First-principles data

[DFT (r2SCAN)] orthorhombic SrCaSi in #62, (102) surface plane: E_surf = 0.79 J m-2